Calculated properties

- α-cristobalite SiO2(101) with 4.9 single silanols per nm², O atom (in BrHOSb; bonded to H and Sb; accepting an H bond from O, donating an H bond to O) of the adsorbed product of the step O-SbBr2* + H2O → O-SbBr(OH)* + HBr (earlier: SbBr3 binds at O-H and loses Br as HBr), coverage 0.61 per nm²: r²SCAN ΔSCF on r²SCAN+rVV10 geometries (remark: not checked against measurements; the product may have lower forms) initial-state part of the O 1s shift (relative to O bonded to 2 H in gaseous H2O) 0.84 eV
- amorphous gallium-zinc oxide (5:1 Ga:Zn), Ga atom (bonded to 3 O and 1 H; to 4 O without the defect; 1.73 Å from the defect) at an O vacancy holding two H (charge +2; as one H on metal and a hydroxyl; the missing O was bonded to 3 Ga; nearest metals Ga at 1.8 Å, Ga at 1.8 Å, Ga at 2.5 Å, Ga at 3.3 Å and Ga at 3.4 Å): HSE06 on r²SCAN geometries (remark: such values missed their lab check; a learned potential made the glass) quadrupole coupling C_Q of ⁷¹Ga 27.9 MHz
- SiH<sub>3</sub>N(CH<sub>3</sub>)<sub>2</sub>_ad on the CoSi(100) facet terminated by both Co and Si and already bearing CO at a surface density of 3.4 nm⁻², surface cell area 1.17 nm²: optB88-vdW//rev-vdW-DF2 (remark: the same calculation in rev-vdW-DF2 missed its lab check on clean surfaces; an adsorbed state may be short-lived; it may split as it lands) adsorption energy (negative if bound) -2.21 eV
- interstitial W atom in amorphous hydrogenated silicon carbonitride, a-SiCN:H, containing 21 at.% H, q = +2, E<sub>F</sub> = E<sub>g</sub>/2 above the VBM, average of the lowest-energy sites of all cells: PBEsol on r²SCAN geometries (remark: not checked against measurements; the glass is a bond-switching model; the guest binds to a flaw of the glass in some cells; the glass settled further in some cells) solution energy (against bulk W) 2.96 eV, solution energy (against a free W atom) -6.18 eV